an adlayer of atomic Ru on Ru/Si-terminated CsCl-type RuSi(110) (supercell area of 0.97 nm²) was studied in rev-vdW-DF2 (remark: the surface itself rearranges; lies above a mixture of thinner and denser layers in rev-vdW-DF2; the program warned about an electronic state), where its work function for an areal density of 10.3 adsorbates per nm² equals 5.09 eV and its adsorbate Bader charge, averaged over the adlayer, at 10.3 adsorbates/nm² equals -0.21 e. Within r2SCAN, a free-standing 1.21 nm thick (110) film of NiAl (space group Pm-3m) (6 atomic layers, with 8.6 N atoms/nm² adsorbed in an ordered layer on the top face) (remark: this method missed its lab check on elements' work functions; the adsorbed layer is unstable against desorbing as molecules) is found to have a (Φ_top + Φ_bottom)/2 of 5.36 eV. an adlayer of cod on Ir(111) (1.03 nm² cell, cod: 1,5-cyclooctadiene) was studied in rev-vdW-DF2 (remark: at best metastable in rev-vdW-DF2; a forced packing, past saturation), where its work function for an areal density of 4.8 adsorbates per nm² equals 4.05 eV and its adsorbate Bader charge, averaged over the adlayer, at 4.8 adsorbates/nm² equals -0.18 e. Within r2SCAN+rVV10, Cr adatom on free-standing graphene with a hexavacancy (one six-membered ring missing) whose 6 rim atoms are replaced by N (relaxed adsorbed position, 66 atoms per periodic cell of the sheet) is found to have a work function of the atom-bearing side of 3.98 eV. an adlayer of Me-amd on Sc/Si-terminated ScSi(010) (axes c < a < b) (1.6 nm² cell, Me-amd: N,N'-dimethylacetamidinate) was studied in rev-vdW-DF2 (remark: a forced packing, past saturation), where its work function for an areal density of 4.4 adsorbates per nm² equals 2.86 eV and its adsorbate Bader charge, averaged over the adlayer, at 4.4 adsorbates/nm² equals -0.70 e. Within r2SCAN, a freestanding (111) thin film (t = 2.18 nm) of NiSi₂ (space group No. 225) (21-atomic-layer slab, Si-terminated on both sides, unrelaxed spacing of 0.78 Å to the subsurface Ni layer) (remark: this method missed its lab check on elements' work functions) is found to have an electron work function of 4.61 eV. pseudomorphic Ir on Pt(111) (2 monolayers) was studied in r2SCAN+rVV10 (remark: the slab's magnetism may be an artefact), where its E_vac − EF equals 5.59 eV, its minimum first-layer–substrate Pt distance equals 2.73 Å, its Bader atomic charge averaged over the first layer equals 0.13 e, its absolute value of the Hirshfeld-projected spin moment per atom, top layer equals 0.00 μB and its d-band center (εd) of the topmost layer relative to EF equals -2.32 eV. Within r2SCAN+rVV10, pseudomorphic Cu/Ni(110) (1 ML film) (remark: the program warned about an electronic state) is found to have an E_vac − EF of 4.58 eV, a minimum first-layer–substrate Ni distance of 2.45 Å, a Bader atomic charge averaged over the first layer of 0.02 e, an absolute value of the Hirshfeld-projected spin moment per atom, top layer of 0.03 μB and a d-band center (εd) of the topmost layer relative to EF of -2.32 eV.